Computed values

## Ti5Rh4Co in P4/mmm
rMS-RPBEl results
remark: doubtful
maximum site-projected spin moment: 1.195 μB

## Rh3Ni5 in Cmmm
BLYP results
total magnetic moment per atom: 0.57 μB per atom

## Mo16AgAu in C2/m
HSE06 results
D(E) averaged from about 0.4 eV below to about 0.4 eV above EF: 0.658 states/eV per atom

## anti-ReO3 cuprous nitride, under biaxial strain of -0.8% in the (110) plane
LDA results
calculated bandgap energy: 0.00 eV
experimental value: unstrained Cu3N (Pm-3m): band gap = 1.75 eV